First-principles data

Crystal  System  Functional  Remark  Nuclear quadrupole coupling constant C_Q of ¹⁷O [MHz]
amorphous InGaZnO4 (cooled at 270 K/ps)  O atom (bonded to 1 Ga and 2 Zn; to 1 Ga and 3 Zn without the defect; 2.72 Å from the defect) at an O vacancy holding one H (charge -1; as H on metal; the missing O was bonded to 2 In and 1 Ga; nearest metals Zn at 1.5 Å, In at 1.9 Å, Zn at 2.1 Å, Zn at 2.6 Å and Ga at 3.0 Å)  HSE06 on r2SCAN geometries  such values missed their lab check; a learned potential made the glass; metals trap two of the electrons, and in HSE06 such forms are almost never as stable as charge +1; includes a lasting rearrangement of the glass  5.53